Computed values

Calculations on GaAl3As4 in P-43m (temperature: 300) with HSE yield a HSE06 κ<sub>ph</sub>(300 K) along the crystallographic c axis from the Peierls–Boltzmann equation of 49.11 W m-1 K-1. With HSE, we obtain for BeGa<sub>4</sub>S<sub>7</sub> (beryllium gallium sulfide) in C2, monoclinic (temperature: 300) a HSE06 κ<sub>ph</sub>(300 K) along the crystallographic c axis from the Peierls–Boltzmann equation of 12.78 W m-1 K-1. With HSE, we obtain for RaSnO3 in Pm-3m (temperature: 300) a HSE06 κ<sub>ph</sub>(300 K) along the crystallographic c axis from the Peierls–Boltzmann equation of 9.44 W m-1 K-1. Calculations on Pb2CuGaO4 in P21/c (temperature: 300) with HSE yield a HSE06 κ<sub>ph</sub>(300 K) along the crystallographic c axis from the Peierls–Boltzmann equation of 0.61 W m-1 K-1. With HSE, we obtain for BN in P6<sub>3</sub>mc, hexagonal (temperature: 300, grain: 20) a HSE06 κ<sub>ph</sub>(300 K) along the crystallographic c axis from the Peierls–Boltzmann equation of 147.25 W m-1 K-1. As measured, BN (hexagonal (α-BN), P63/mmc) has a thermal conductivity of 2.9 W/(m K) (along c). With HSE, we obtain for TlPbLaSi3O9 in P-1 (temperature: 300) a HSE06 κ<sub>ph</sub>(300 K) along the crystallographic c axis from the Peierls–Boltzmann equation of 0.79 W m-1 K-1. With HSE, we obtain for GaAlN<sub>2</sub> (gallium aluminum nitride) in P3m1, trigonal (temperature: 300) a HSE06 κ<sub>ph</sub>(300 K) along the crystallographic c axis from the Peierls–Boltzmann equation of 140.43 W m-1 K-1. Calculations on Al3Ge2As3 in R3m (temperature: 300) with HSE yield a HSE06 κ<sub>ph</sub>(300 K) along the crystallographic c axis from the Peierls–Boltzmann equation of 37.61 W m-1 K-1. Calculations on OsSiS in Pmn21 (temperature: 300) with HSE yield a HSE06 κ<sub>ph</sub>(300 K) along the crystallographic c axis from the Peierls–Boltzmann equation of 34.28 W m-1 K-1. Calculations on WO<sub>3</sub> (tungsten oxide) in P-3c1, trigonal (temperature: 300) with HSE yield a HSE06 κ<sub>ph</sub>(300 K) along the crystallographic c axis from the Peierls–Boltzmann equation of 8.57 W m-1 K-1. With HSE, we obtain for ScAlO3 in R3c (temperature: 300, grain: 20) a HSE06 κ<sub>ph</sub>(300 K) along the crystallographic c axis from the Peierls–Boltzmann equation of 14.90 W m-1 K-1. With HSE, we obtain for HgBe<sub>5</sub>I<sub>12</sub> (mercury beryllium iodide) in C2, monoclinic (temperature: 300) a HSE06 κ<sub>ph</sub>(300 K) along the crystallographic c axis from the Peierls–Boltzmann equation of 0.26 W m-1 K-1. Calculations on HgAl2SnP4 in I-4 (temperature: 300, grain: 50) with HSE yield a HSE06 κ<sub>ph</sub>(300 K) along the crystallographic c axis from the Peierls–Boltzmann equation of 8.82 W m-1 K-1 and a κ<sub>L</sub>/κ<sub>L</sub>,bulk for a grain size of 50 nm (HSE06, 300 K) of 28 %. Calculations on ZnWN<sub>2</sub> (zinc tungsten nitride) in P3m1, trigonal (temperature: 300, grain: 100) with HSE yield a HSE06 κ<sub>ph</sub>(300 K) along the crystallographic c axis from the Peierls–Boltzmann equation of 10.82 W m-1 K-1. Calculations on Cs<sub>3</sub>Cu<sub>5</sub>O<sub>4</sub> (cesium copper oxide) in C2/m, monoclinic (temperature: 300) with HSE yield a HSE06 κ<sub>ph</sub>(300 K) along the crystallographic c axis from the Peierls–Boltzmann equation of 0.59 W m-1 K-1. With HSE, we obtain for AgCsCuNbTe<sub>4</sub> in Ama2, orthorhombic (temperature: 300) a HSE06 κ<sub>ph</sub>(300 K) along the crystallographic c axis from the Peierls–Boltzmann equation of 0.40 W m-1 K-1.